With HISS, we obtain for N-decorated O vacancy near the interface of amorphous SiO2 on amorphous InGaZnO4 (d_int = 1.2 Å (in a-InGaZnO4, from interface #2)) (remark: one site in one model; not checked against measurements) a binding energy Eb referenced to an isolated N atom, positive for a bound state, with the defect charge unchanged at 0 of 3.63 eV and a N binding energy with EF at the conduction band edge of a-InGaZnO4 (free-atom reference, positive = bound) of 5.30 eV.
Calculations on an O vacancy with added N near the interface of amorphous Al2O3 on amorphous InGaZnO4 (0.4 Å into the amorphous Al2O3 from interface 2) with HISS (remark: one site in one model; not checked against measurements) yield a binding energy Eb referenced to an isolated N atom, positive for a bound state, with the defect charge unchanged at 0 of 4.59 eV.